formula  space group  functional  result
W4CuAl5  P4/mmm  PET-OMat-S (machine-learned potential)  elastic constant C44 60.27 GPa; Poisson's ratio (Hill average) 0.374
Zn2Hg4Se5Te  P3m1  PET-OMAD-S (machine-learned potential)  lowest optical phonon at the zone centre (negative if imaginary) 16.09 cm⁻¹
Ag₄TiS₄  No. 121  B3LYP+SOC  highest zone-centre vibration of the computed cell 364.9 cm⁻¹
SrInFeF₆  No. 156  SevenNet-0 (machine-learned potential)  bulk modulus 56 GPa